r²SCAN predicts that orthorhombic Nb₂Ni₂GeSi [Pmc2₁] has a shear modulus of 90.9 GPa, a Young's modulus E of 239 GPa, a Poisson's ratio of 0.31, a crystallographic density D_x of 8.12 g/cm³, an incompressibility K of 212 GPa and an A^U of 0.34. r²SCAN predicts that Mg4NiIn [Immm] has a shear modulus of 23.0 GPa, a Young's modulus E of 59.6 GPa, a Poisson's ratio of 0.30, a crystallographic density D_x of 3.72 g/cm³, an incompressibility K of 48.6 GPa and an A^U of 1.3. r²SCAN predicts that hexagonal La₃Mg₃PdPt₂ [P-62m] has a shear modulus of 24.4 GPa, a Young's modulus E of 65.8 GPa, a Poisson's ratio of 0.35, a crystallographic density D_x of 7.67 g/cm³, an incompressibility K of 70.7 GPa and an A^U of 0.32. r²SCAN predicts that cubic trimanganese silicide [Pm-3n] has a shear modulus of 87.7 GPa, a Young's modulus E of 193 GPa, a Poisson's ratio of 0.10, a crystallographic density D_x of 6.29 g/cm³, an incompressibility K of 80.9 GPa and an A^U of 0.16. Experiment gives Mn3Si (cubic, Fm-3m) a density of 6.6 g/cm³ (theoretical density). r²SCAN gives tetragonal CaLaS₂ [P4/mmm] a shear modulus of 43.8 GPa, a Young's modulus E of 109 GPa, a Poisson's ratio of 0.25, a crystallographic density D_x of 4.12 g/cm³, an incompressibility K of 73.2 GPa and an A^U of 1.0. r²SCAN gives orthorhombic ZrCrCo [Amm2] a shear modulus of 47.8 GPa, a Young's modulus E of 125 GPa, a Poisson's ratio of 0.31, a crystallographic density D_x of 7.37 g/cm³, an incompressibility K of 106 GPa and an A^U of 0.23. r2SCAN+rVV10 gives monoclinic SnN₂S₂ [C2/m] a shear modulus of 13.0 GPa, a Young's modulus E of 32.0 GPa, a Poisson's ratio of 0.23, a crystallographic density D_x of 3.18 g/cm³, an incompressibility K of 11.9 GPa and an A^U of 9.1. r²SCAN predicts that orthorhombic Sc₂HfP [Cmcm] has a shear modulus of 64.3 GPa, a Young's modulus E of 158 GPa, a Poisson's ratio of 0.23, a crystallographic density D_x of 6.31 g/cm³, an incompressibility K of 96.4 GPa and an A^U of 0.33.